compound	case	theory	remark	result
amorphous In-Ga-Zn oxide (In:Ga:Zn = 2:3:1)	O atom (bonded to 2 Ga and 1 Zn; 2.97 Å from the defect) at an O vacancy holding one H (charge +1; as H on metal; the missing O was bonded to 2 Ga and 1 Zn; nearest metals Ga at 1.7 Å, Ga at 1.7 Å, Zn at 2.6 Å, Ga at 3.5 Å and Zn at 3.5 Å)	LAK on r²SCAN geometries	such values missed their lab check; a learned potential made the glass; includes a lasting rearrangement of the glass	nuclear quadrupole coupling constant C_Q of ¹⁷O 4.88 MHz
amorphous-phase Ga2O3	O atom (bonded to 4 Ga; 3.46 Å from the defect) at interstitial H (charge -1; as H on metal; nearest metals Ga at 1.6 Å, Ga at 1.8 Å, Ga at 2.8 Å, Ga at 2.9 Å and Ga at 3.0 Å)	LAK on r²SCAN geometries	such values missed their lab check; a learned potential made the glass; usually not the lowest form at this charge	nuclear quadrupole coupling constant C_Q of ¹⁷O 3.12 MHz
amorphous In-Ga-Zn-O (In:Ga:Zn = 2:1:3)	O atom (bonded to 3 In and 1 Zn; 3.84 Å from the defect) at interstitial H (charge -1; as H on metal; nearest metals Zn at 1.7 Å, Zn at 1.9 Å, Zn at 2.5 Å, Zn at 2.8 Å and Zn at 3.1 Å)	r²SCAN	such values missed their lab check; a learned potential made the glass; usually not the lowest form at this charge; includes a lasting rearrangement of the glass	nuclear quadrupole coupling constant C_Q of ¹⁷O -2.71 MHz; EFG asymmetry parameter η 0.38
amorphous InGaO_x (In/Ga = 1/1)	O atom (bonded to 1 In and 2 Ga; 2.85 Å from the defect) at an O vacancy (charge 0; the missing O was bonded to 3 In and 1 Ga; nearest metals Ga at 1.6 Å, In at 2.1 Å, In at 2.3 Å, In at 2.6 Å and In at 3.2 Å)	HSE06 on r²SCAN geometries	such values missed their lab check; a learned potential made the glass	nuclear quadrupole coupling constant C_Q of ¹⁷O 4.80 MHz
amorphous Ga-Zn oxide (Ga:Zn = 5:1)	O atom (bonded to 1 Ga and 2 Zn; to 2 Ga and 2 Zn without the defect; 2.65 Å from the defect) at an O vacancy (charge +2; the missing O was bonded to 3 Ga and 1 Zn; nearest metals Ga at 1.9 Å, Ga at 2.3 Å, Zn at 2.5 Å, Ga at 2.8 Å and Ga at 3.0 Å)	r²SCAN	such values missed their lab check; a learned potential made the glass; includes a lasting rearrangement of the glass	nuclear quadrupole coupling constant C_Q of ¹⁷O 5.44 MHz; EFG asymmetry parameter η 0.69
amorphous InZnO_x (In/Zn = 1/2)	O atom (bonded to 1 In and 3 Zn; 3.84 Å from the defect) at interstitial H (charge -1; as a hydroxyl; nearest metals Zn at 2.4 Å, Zn at 2.4 Å, Zn at 2.4 Å, Zn at 2.4 Å and In at 2.5 Å)	HSE06 on r²SCAN geometries	such values missed their lab check; a learned potential made the glass; it may ionize in a larger cell; metals trap two of the electrons, and in HSE06 such forms are almost never as stable as charge +1	nuclear quadrupole coupling constant C_Q of ¹⁷O -2.47 MHz
amorphous InZnO_x (In/Zn = 1/1)	O atom (bonded to 3 In and 1 Zn; 3.64 Å from the defect) at interstitial H (charge -1; as a hydroxyl; nearest metals Zn at 2.3 Å, In at 2.5 Å, Zn at 2.5 Å, Zn at 2.7 Å and In at 3.0 Å)	r²SCAN	such values missed their lab check; a learned potential made the glass; it may ionize in a larger cell; metals trap two of the electrons, and in HSE06 such forms are almost never as stable as charge +1; includes a lasting rearrangement of the glass; the sign means little, as η is near 1	nuclear quadrupole coupling constant C_Q of ¹⁷O 1.57 MHz; EFG asymmetry parameter η 0.97
amorphous In-Ga oxide (In:Ga = 1:2)	O atom (bonded to 1 In and 2 Ga; 2.98 Å from the defect) at interstitial H (charge -1; as H on metal; nearest metals Ga at 1.6 Å, In at 2.1 Å, Ga at 2.8 Å, Ga at 2.8 Å and Ga at 2.8 Å)	HSE06 on r²SCAN geometries	such values missed their lab check; a learned potential made the glass; usually not the lowest form at this charge	nuclear quadrupole coupling constant C_Q of ¹⁷O 5.69 MHz
amorphous In-Ga-Zn oxide (In:Ga:Zn = 5:1:6)	O atom (bonded to 1 In, 1 Ga and 2 Zn; 2.72 Å from the defect) at interstitial H (charge -1; as H on metal; nearest metals Zn at 1.7 Å, In at 1.9 Å, Zn at 2.2 Å, Zn at 3.3 Å and Zn at 3.3 Å)	LAK on r²SCAN geometries	such values missed their lab check; a learned potential made the glass; usually not the lowest form at this charge	nuclear quadrupole coupling constant C_Q of ¹⁷O 3.29 MHz
amorphous InZnO_x (In/Zn = 1/3)	O atom (bonded to 1 In and 3 Zn; 3.34 Å from the defect) at an O vacancy with one H 2.1 Å away (charge -1; as H on metal; the missing O was bonded to 2 In and 2 Zn; the metals nearest to the vacant site are Zn at 1.7 Å, In at 2.0 Å, Zn at 2.3 Å, In at 2.6 Å and Zn at 2.6 Å)	HSE06 on r²SCAN geometries	such values missed their lab check; a learned potential made the glass; it may ionize in a larger cell; metals trap two of the electrons, and in HSE06 such forms are almost never as stable as charge +1	nuclear quadrupole coupling constant C_Q of ¹⁷O 2.67 MHz
amorphous InZnO_x (In/Zn = 5/1)	O atom (bonded to 4 In; 3.12 Å from the defect) at an O vacancy (charge 0; the missing O was bonded to 1 In and 2 Zn; nearest metals Zn at 1.6 Å, Zn at 1.6 Å, In at 1.8 Å, In at 3.1 Å and In at 3.6 Å)	HSE06 on r²SCAN geometries	such values missed their lab check; a learned potential made the glass; the sign means little, as η is near 1	nuclear quadrupole coupling constant C_Q of ¹⁷O -1.76 MHz
amorphous In-Zn oxide (In:Zn = 1:5)	O atom (bonded to 1 In and 2 Zn; 1.76 Å from the defect) at interstitial H (charge +1; as a hydroxyl; nearest metals Zn at 2.2 Å, Zn at 2.4 Å, Zn at 2.4 Å, Zn at 2.7 Å and In at 2.7 Å)	LAK on r²SCAN geometries	such values missed their lab check; a learned potential made the glass; includes a lasting rearrangement of the glass	nuclear quadrupole coupling constant C_Q of ¹⁷O 3.50 MHz
amorphous In-Ga-Zn-O (In:Ga:Zn = 5:1:3)	O atom (bonded to 1 In and 2 Zn at 1.90 to 2.00 Å), defect-free quenched configuration #6	r²SCAN	such values missed their lab check; a learned potential made the glass	nuclear quadrupole coupling constant C_Q of ¹⁷O 4.10 MHz; EFG asymmetry parameter η 0.24
amorphous InGaO_x (In/Ga = 2/1)	O atom (bonded to 2 In and 1 Ga; 3.97 Å from the defect) at an O vacancy (charge +2; the missing O was bonded to 4 In; nearest metals In at 2.2 Å, In at 2.3 Å, In at 2.3 Å, In at 2.5 Å and In at 3.6 Å)	r²SCAN	such values missed their lab check; a learned potential made the glass	nuclear quadrupole coupling constant C_Q of ¹⁷O 4.59 MHz; EFG asymmetry parameter η 0.09
amorphous-phase InGaZnO4	O atom (bonded to 2 In and 1 Ga; 3.94 Å from the defect) at interstitial H (charge +1; as a hydroxyl; nearest metals Ga at 2.3 Å, In at 2.5 Å, Zn at 2.5 Å, In at 2.8 Å and In at 3.4 Å)	HSE06 on r²SCAN geometries	such values missed their lab check; a learned potential made the glass; includes a lasting rearrangement of the glass	nuclear quadrupole coupling constant C_Q of ¹⁷O 4.11 MHz
amorphous In-Ga-Zn-O (In:Ga:Zn = 3:1:1)	O atom (bonded to 2 In, 1 Ga and 1 Zn; to 1 In, 1 Ga and 1 Zn without the defect; 2.91 Å from the defect) at an O vacancy (charge 0; the missing O was bonded to 2 In and 2 Zn; nearest metals In at 1.6 Å, In at 1.8 Å, Zn at 2.3 Å, Zn at 2.5 Å and Zn at 3.2 Å)	HSE06 on r²SCAN geometries	such values missed their lab check; a learned potential made the glass; includes a lasting rearrangement of the glass	nuclear quadrupole coupling constant C_Q of ¹⁷O 4.30 MHz
amorphous In-Ga-Zn-O (In:Ga:Zn = 1:1:4)	O atom (bonded to 1 Ga and 3 Zn; 2.98 Å from the defect) at an O vacancy (charge +2; the missing O was bonded to 1 In and 3 Zn; nearest metals Zn at 1.8 Å, Zn at 2.0 Å, Zn at 2.2 Å, In at 2.4 Å and Ga at 3.5 Å)	HSE06 on r²SCAN geometries	such values missed their lab check; a learned potential made the glass	nuclear quadrupole coupling constant C_Q of ¹⁷O -2.42 MHz
amorphous In-Ga-Zn-O (In:Ga:Zn = 1:4:1)	O atom (bonded to 2 Ga and 1 Zn at 1.83 to 1.88 Å), defect-free quenched configuration #4	HSE06 on r²SCAN geometries	such values missed their lab check; a learned potential made the glass	nuclear quadrupole coupling constant C_Q of ¹⁷O 5.07 MHz
amorphous In-Ga oxide (In:Ga = 1:5)	O atom (bonded to 1 In and 2 Ga; 3.08 Å from the defect) at an O vacancy (charge +2; the missing O was bonded to 4 Ga; nearest metals Ga at 2.1 Å, Ga at 2.3 Å, Ga at 2.4 Å, Ga at 2.7 Å and Ga at 3.1 Å)	r²SCAN	such values missed their lab check; a learned potential made the glass; includes a lasting rearrangement of the glass	nuclear quadrupole coupling constant C_Q of ¹⁷O 5.17 MHz; EFG asymmetry parameter η 0.66
amorphous Ga-Zn oxide (Ga:Zn = 1:2)	O atom (bonded to 4 Zn at 1.91 to 2.17 Å), defect-free, quenched sample 3	HSE06 on r²SCAN geometries	such values missed their lab check; a learned potential made the glass	nuclear quadrupole coupling constant C_Q of ¹⁷O 1.39 MHz
amorphous In-Ga-Zn-O (In:Ga:Zn = 3:2:1)	O atom (bonded to 2 In, 1 Ga and 1 Zn; to 3 In and 1 Zn without the defect; 3.40 Å from the defect) at an O vacancy holding two H (charge +2; as one H on metal and a hydroxyl; the missing O was bonded to 3 In and 1 Ga; nearest metals In at 2.1 Å, In at 2.2 Å, Ga at 2.4 Å, In at 2.4 Å and Ga at 3.7 Å)	LAK on r²SCAN geometries	such values missed their lab check; a learned potential made the glass	nuclear quadrupole coupling constant C_Q of ¹⁷O 1.74 MHz
amorphous-phase In2O3	O atom (bonded to 4 In at 2.13 to 2.32 Å), defect-free quenched configuration #5	HSE06 on r²SCAN geometries	such values missed their lab check; a learned potential made the glass	nuclear quadrupole coupling constant C_Q of ¹⁷O -2.61 MHz
amorphous In-Ga-Zn oxide (In:Ga:Zn = 1:1:2)	O atom (bonded to 1 Ga and 3 Zn at 1.88 to 2.08 Å), defect-free, quenched sample 7	HSE06 on r²SCAN geometries	such values missed their lab check; a learned potential made the glass	nuclear quadrupole coupling constant C_Q of ¹⁷O -3.11 MHz
amorphous In-Ga-Zn-O (In:Ga:Zn = 1:2:1)	O atom (bonded to 2 In and 1 Zn at 1.97 to 2.12 Å), defect-free quenched configuration #7	HSE06 on r²SCAN geometries	such values missed their lab check; a learned potential made the glass	nuclear quadrupole coupling constant C_Q of ¹⁷O -3.95 MHz
amorphous GaZnO_x (Ga/Zn = 2/1)	O atom (bonded to 2 Ga and 1 Zn; 1.70 Å from the defect) at interstitial H (charge -1; as a hydroxyl; nearest metals Ga at 2.3 Å, Zn at 2.5 Å, Ga at 2.7 Å, Zn at 2.8 Å and Ga at 2.9 Å)	LAK on r²SCAN geometries	such values missed their lab check; a learned potential made the glass; metals trap two of the electrons	nuclear quadrupole coupling constant C_Q of ¹⁷O 3.94 MHz
amorphous GaZnO_x (Ga/Zn = 1/5)	O atom (bonded to 1 Ga and 3 Zn; 3.66 Å from the defect) at an O vacancy holding one H (charge +1; as H on metal; the missing O was bonded to 2 Ga and 1 Zn; nearest metals Ga at 1.7 Å, Zn at 2.0 Å, Ga at 2.9 Å, Zn at 3.1 Å and Ga at 3.4 Å)	HSE06 on r²SCAN geometries	such values missed their lab check; a learned potential made the glass	nuclear quadrupole coupling constant C_Q of ¹⁷O -2.96 MHz
amorphous In-Ga-Zn-O (In:Ga:Zn = 2:1:2)	O atom (bonded to 3 In and 1 Zn; 3.07 Å from the defect) at an O vacancy (charge +2; the missing O was bonded to 2 In and 1 Zn; nearest metals In at 2.2 Å, In at 2.3 Å, Zn at 2.5 Å, Zn at 2.9 Å and Ga at 3.5 Å)	HSE06 on r²SCAN geometries	such values missed their lab check; a learned potential made the glass	nuclear quadrupole coupling constant C_Q of ¹⁷O -1.02 MHz
amorphous In-Ga-Zn-O (In:Ga:Zn = 1:3:2)	O atom (bonded to 1 Ga and 2 Zn; to 1 In, 1 Ga and 2 Zn without the defect; 3.80 Å from the defect) at an O vacancy holding one H (charge -1; as H on metal; the missing O was bonded to 2 In, 1 Ga and 1 Zn; nearest metals Ga at 2.1 Å, In at 2.2 Å, Zn at 2.2 Å, In at 2.4 Å and Zn at 3.2 Å)	LAK on r²SCAN geometries	such values missed their lab check; a learned potential made the glass; it may ionize in a larger cell; metals trap two of the electrons, and in HSE06 such forms are almost never as stable as charge +1	nuclear quadrupole coupling constant C_Q of ¹⁷O 2.17 MHz
amorphous In-Ga-Zn-O (In:Ga:Zn = 10:1:1)	O atom (bonded to 2 In, 1 Ga and 1 Zn; 3.93 Å from the defect) at interstitial H (charge +1; as a hydroxyl; nearest metals In at 2.6 Å, In at 2.6 Å, Zn at 2.7 Å, In at 2.8 Å and In at 3.3 Å)	r²SCAN	such values missed their lab check; a learned potential made the glass	nuclear quadrupole coupling constant C_Q of ¹⁷O -3.40 MHz; EFG asymmetry parameter η 0.11
amorphous InZnO_x (In/Zn = 2/1)	O atom (bonded to 3 In and 1 Zn at 2.09 to 2.24 Å), defect-free quenched configuration #7	HSE06 on r²SCAN geometries	such values missed their lab check; a learned potential made the glass	nuclear quadrupole coupling constant C_Q of ¹⁷O 3.99 MHz
amorphous GaZnO_x (Ga/Zn = 1/1)	O atom (bonded to 2 Ga and 1 Zn; 3.10 Å from the defect) at interstitial H (charge +1; as a hydroxyl; nearest metals Ga at 2.4 Å, Zn at 2.6 Å, Zn at 2.9 Å, Ga at 3.2 Å and Zn at 3.2 Å)	HSE06 on r²SCAN geometries	such values missed their lab check; a learned potential made the glass; includes a lasting rearrangement of the glass	nuclear quadrupole coupling constant C_Q of ¹⁷O 5.73 MHz
amorphous InGaO_x (In/Ga = 3/1)	O atom (bonded to 3 In at 2.05 to 2.15 Å), defect-free quenched configuration #7	r²SCAN	such values missed their lab check; a learned potential made the glass	nuclear quadrupole coupling constant C_Q of ¹⁷O 4.38 MHz; EFG asymmetry parameter η 0.10